[r²SCAN] F3Ir2O2 (space group Imm2) (remark: the magnetic order is undecided): largest atomic moment = 0.22 μB, magnetisation = 0.14 T, size of the spin polarisation at Fermi level = 70 %, lead of parallel spins over the best other order = 1.3 meV per magnetic atom
[r2SCAN+rVV10] Sc2SnSiSe6 (space group P-1): formation energy = -1.2 eV per atom